- TaSi2 (tantalum disilicide) [P6222, No. 180], Mo substituting for Ta at the (0001) stacking fault, 1/6[2-1-10] translation across the fault plane: RPBE on r²SCAN geometries (remark: not checked against measurements) segregation energy at the site closest to the fault plane (negative = bound) 0.044 eV, ΔE_seg (most favorable site near the fault, negative = segregation favored) -0.043 eV
- P21/c monoclinic phase of ZrO2 with Ca dopants at 3.12% of cation sites and charge-neutralizing O vacancies at 1.56% of sites, in-plane lattice fixed to the polar phase's (001) plane at +3% biaxial strain, most stable orientation of this phase, one Zr31CaO63 special quasirandom structure: r²SCAN+rVV10 effective coordination number around Ca 5.9, average bond length of Ca 2.285 Å, effective coordination number around Zr 6.6, average bond length of Zr 2.143 Å, effective coordination number around O 3.4, average bond length of O 2.148 Å
- am-InGaZnO4, Zn atom (bonded to 4 O; 2.98 Å from the defect) at an O vacancy (charge 0; the missing O was bonded to 1 In, 1 Ga and 1 Zn; nearest metals In at 1.6 Å, Ga at 1.7 Å, Zn at 2.2 Å, Zn at 3.0 Å and Ga at 3.6 Å): r2SCAN (remark: not checked against measurements; a learned potential made the glass; with the core hole its sign may differ) initial-state Zn 1s core-level binding energy shift relative to the Zn average in the defect-free film 0.50 eV, initial-state chemical shift of the Zn 1s XPS binding energy from the same atom's defect-free value 0.05 eV
- reaction Al(EtCp)I* → Al(EtCp)* + I* on Al/Co-terminated CoAl(110): r²SCAN+rVV10//rev-vdW-DF2 (remark: the same calculation in rev-vdW-DF2 missed its lab check; an earlier saddle may be higher; the slab's lower magnetic state isn't used) ETS − EIS, with the adsorbed reactant as initial state 0.62 eV
- InCl2 + Br⁻ channel of DEA to gaseous InCl2Br: PBE0-D3(BJ)//ωB97X-D3(BJ) (remark: not checked against measurements) 0 K thermochemical limit for the reaction -0.13 eV
- HfO2/SiO2 on s-Si0.5Ge0.5(001) (pseudomorphic to Si), model's 10 Si atoms bonded to four Si in the Si0.5Ge0.5 in a stack: PBEsol on HSE06 geometries (remark: atoms' shifts narrowly missed their lab check; one small model of the interface; the alloy is an ordered stand-in; the frozen core made Si's shifts 12% too large in test molecules) average initial-state Si 2p core-level shift relative to the mean binding energy inside the Si0.5Ge0.5 -0.12 eV, min. initial-state Si 2p CLS (vs. Si0.5Ge0.5 interior average) -0.39 eV, maximum initial-state chemical shift of the Si 2p binding energy from its average inside the Si0.5Ge0.5 -0.02 eV
- gas-phase dissociation SiHEt → SiH + C2H5: B2GP-PLYP-D3(BJ)//ωB97X-D3(BJ) (remark: not checked against measurements) bond dissociation energy (BDE) at 0 K 2.83 eV
- 4H-carborundum, Cr atom occupying a Si lattice site, 4H polytype, charge +1, spin 1/2, on the hexagonal site of Si, about C1 symmetry, nucleus: C with 1 Cr at 1.89 Å and 3 Si at 1.91 Å, 1.89 Å from the atom with the most spin: r²SCAN on HSE06 geometries (remark: in a test radical the isotropic part was over 25% off the all-electron value) ¹³C Fermi contact term a -23.4 MHz, dipolar ¹³C hyperfine coupling constant T (A∥ = a_iso + 2T) 3.15 MHz
- Ir (iridium) [Fm-3m, No. 225], one nitrogen atom captured by a single vacancy, vacancies in thermal equilibrium, N2 partial pressure of 1 bar, neglecting compound formation: RPBE on rescaled r²SCAN geometries (remark: not checked against measurements) log10 of the nitrogen solubility (atoms per host atom) at 100 °C -55.6, log10 of the nitrogen solubility (atoms per host atom) at 400 °C -32.4, log10 of the nitrogen solubility (atoms per host atom) at 800 °C -21.6
- a shorted capacitor of tetragonal (P4mm) BaTiO3 (001) between Rh-ended RhAl(001) electrodes, 17 cation planes thick, ending in TiO2, CsCl-type RhAl strained to fit the film, abrupt single-domain model, planes counted from the interface that the polarization points away from: r²SCAN+rVV10 (remark: not checked against measurements; the electrode is strained by up to 5.7%) local density of states at the Fermi energy in cation plane 1 0.14 per eV per cation, local density of states at the Fermi energy in cation plane 2 0.0057 per eV per cation, local density of states at the Fermi energy in cation plane 3 0.012 per eV per cation, local density of states at the Fermi energy in cation plane 4 0.00018 per eV per cation, local density of states at the Fermi energy in cation plane 5 0.0022 per eV per cation, local density of states at the Fermi energy in cation plane 6 5.1e-05 per eV per cation
- splitting of surface-bound SiHOH into surface-bound SiOH and one hydrogen adatom on the molybdenum/silicon-terminated (110) face of tetragonal MoSi2: harmonic transition-state theory on r²SCAN+rVV10//rev-vdW-DF2 (remark: the same calculation in rev-vdW-DF2 missed its lab check on barriers) 200 °C forward rate constant, log10(k/s⁻¹) 5.6, 300 °C forward rate constant, log10(k/s⁻¹) 7.0, 400 °C forward rate constant, log10(k/s⁻¹) 8.0, log10 of the site-normalized backward rate constant in s⁻¹ at unit coverages, 300 °C 7.7
- a Si dangling bond (backed by three O) near the interface of SiO2 on Si(110), 4.3 Å into the amorphous SiO2 from interface 2: HSE06 (remark: one site in one model) M_tot (spin) for charge state 0 1 μ_B, length of the shortest bond formed by the Si atom, with O, charge state 0 1.603 Å, IAO charge of the Si atom, charge state 0 1.41 e, peak single-atom spin from Hirshfeld population analysis, on Si, in the 0 charge state 0.69 μ_B
- Al(NMe2)3 adsorbed on bare CoSi2(111), ending in a Si-Co-Si trilayer, non-dissociative adsorption, θ = 0.91 nm⁻²: rev-vdW-DF2 (remark: not checked against measurements; counts from the monomer, though the vapour can be largely dimers) adsorbate binding energy Eb (more negative = stronger binding) -3.04 eV
- Si0.5Ge0.5(100)-(2×1), with one H on each dimer atom, etch step (*Ge)2(*GeH)SiH + H2O(g) → (*Ge)(*GeH)SiH(OH) + *GeH (H2O breaking the Si-Ge back bond), at the Si that starts bonded to H at 1.49, Ge at 2.38, Ge at 2.39 and Ge at 2.45 Å, whose 2.39 Å bond breaks, 1.22 nm² cell: r²SCAN+rVV10 (remark: one random arrangement of the alloy) d(Si–O) of the new bond in the product 1.66 Å, d(Ge–H) of the new bond in the product 1.54 Å
- Sigma-3 (441)/(225)[1-10] asymmetric tilt grain boundary in face-centered cubic Al: RPBE (remark: not checked against measurements) work of separation per unit area 1.56 J/m^2
- perovskite (SrTiO3)_4 containing 3 substitutional Ba at Sr positions, lowest-energy configuration found, zero stress, space group Pm, pseudocubic axes with a ≤ b ≤ c: r²SCAN+rVV10 (remark: not checked against measurements; a lower form of the perovskite cell exists; the cell is polar, so this may be a frozen ferroelectric's response; omits the quantum motion that keeps real SrTiO3 non-polar; includes local shifts around the defects) point-charge polarization with formal ionic charges 21.2 μC/cm2